{"compound": "Pt(001)/P4mm-PbTiO₃(001)/Pt(001) junction in short circuit", "system": "17 cation planes thick, ending in TiO2, fcc Pt strained to fit the film, abrupt single-domain model, with Nb in place of all the outermost cations at its top interface, polarized away from the top interface", "method": "RPBE on r2SCAN+rVV10 geometries", "remark": "not checked against measurements", "out-of-plane electric field in the film (negative if it opposes the polarization) [MV/cm]": 0.3}